Computed values

PET-MAD corrected by r²SCAN, by classical dynamics at 300 K gives K2Ta2WO9 in Cm (temperature: 800) a coefficient of linear thermal expansion (CLTE) at 300 K from MD simulations using a DFT-corrected machine-learning potential of 4.1 ppm/K.